First-principles data

Within PBEsol on rescaled r²SCAN geometries, a free-standing 1.29 nm thick (001) film of Pt2Si (I4/mmm) (9 atomic layers, both faces Si-terminated) (remark: not checked against measurements) is found to have an excess energy over the bulk crystal (0 K, surplus atoms referred to diamond Si) of 0.170 eV/atom and an excess energy per nominal surface area (0 K, surplus atoms referred to diamond Si) of 1.14 J/m². A free-standing 0.62 nm diameter [100] nanowire of Al3Zr (I4/mmm) (D023 structure, 7 atoms per repeat, as Al5Zr2) was studied in DFT-r2SCAN (remark: not checked against measurements; magnetic here, unlike the bulk, perhaps spuriously), where its excess energy over the bulk crystal (0 K, surplus atoms referred to Zr metal) equals 1.422 eV/atom and its excess energy per nominal surface area (0 K, surplus atoms referred to Zr metal) equals 2.05 J/m². Within RPBE on rescaled r²SCAN geometries, a free-standing [110] nanowire (d = 1.07 nm) of Al2 Au1 (Fm$\bar{3}$m, no. 225) (21 atoms per unit cell, composition Al$_{14}$Au$_7$) (remark: not checked against measurements; partly reconstructed from the ideal cut) is found to have an excess energy over the bulk crystal (0 K) of 0.482 eV/atom and an excess energy per nominal surface area (0 K) of 1.11 J/m². An unsupported 4.94-nm-thick nanosheet with (110) faces, made of W (Im$\bar{3}$m, no. 229) (number of atomic layers N = 22) was studied in DFT-r2SCAN (remark: not checked against measurements), where its excess energy over the bulk crystal (0 K) equals 0.143 eV/atom and its excess energy per nominal surface area (0 K) equals 3.54 J/m². An unsupported 0.72-nm-thick nanosheet with (10$\bar{1}$0) faces, made of Re (P6$_3$/mmc, no. 194) (6 atomic planes, both surfaces ending in Re 0.80 Å above the adjacent plane as cut) was studied in RPBE on rescaled r²SCAN geometries (remark: not checked against measurements), where its excess energy over the bulk crystal (0 K) equals 0.717 eV/atom and its excess energy per nominal surface area (0 K) equals 2.75 J/m². An unsupported 1.34-nm-thick nanosheet with (100) faces, made of C1 Ta1 (Fm$\bar{3}$m, no. 225) (number of atomic layers N = 6) was studied in PBEsol on rescaled r²SCAN geometries (remark: not checked against measurements), where its excess energy over the bulk crystal (0 K) equals 0.179 eV/atom and its excess energy per nominal surface area (0 K) equals 1.74 J/m². Within r²SCAN on rescaled PBEsol geometries, a free-standing [111] nanowire (d = 0.47 nm) of Co (Fm$\bar{3}$m, no. 225) (10 atoms per unit cell) (remark: not checked against measurements; partly reconstructed from the ideal cut; the density wasn't fully converged) is found to have an excess energy over the bulk crystal (0 K) of 1.566 eV/atom and an excess energy per nominal surface area (0 K) of 2.76 J/m². A free-standing [0001] nanowire (d = 0.84 nm) of Al3 Ni2 (P$\bar{3}$m1, no. 164) (20 atoms per unit cell, composition Al$_{12}$Ni$_8$) was studied in PBEsol on rescaled r²SCAN geometries (remark: not checked against measurements), where its excess energy over the bulk crystal (0 K) equals 0.852 eV/atom and its excess energy per nominal surface area (0 K) equals 2.12 J/m².